When an N vacancy (charge -1; 1.4 Å into the amorphous Si3N4 from the interface at the N face (000-1) of Al0.25Ga0.75N; nearest its centre are Si at 1.0 Å, Si at 1.7 Å and Si at 2.0 Å) in a stack of Si$_{3}$N$_{4}$/Al$_{0.25}$Ga$_{0.75}$N stack with interfaces on the polar Al$_{0.25}$Ga$_{0.75}$N faces is calculated with PBEsol on HSE06 geometries (remark: atoms' shifts narrowly missed their lab check; one small model of the interface), the defect-induced initial-state N 1s binding-energy shift for one atom 2.7 Å from the defect center (higher-valued of 2 site types at that distance) is -0.12 eV, the initial-state Si 2p BE with the defect minus that without it, for one atom 3.0 Å from the defect center is -0.22 eV, the change in N 1s binding energy on introducing the defect (initial-state model, single-atom value, 3rd highest among 3 kinds of site 3.1 Å from the defect centre) is -0.77 eV, the defect-induced ΔE$_{B}$(N 1s) (initial state, one atom 3.1 Å from the defect center, 2nd highest of 3 distinct values there) is -0.52 eV, the defect-induced N 1s core-level binding energy shift (initial-state approximation, single atom at 3.1 Å from the defect centre, highest-valued of 3 groups there) is -0.07 eV and the initial-state Si 2p BE with the defect minus that without it, for one atom 3.1 Å from the defect center is -0.60 eV.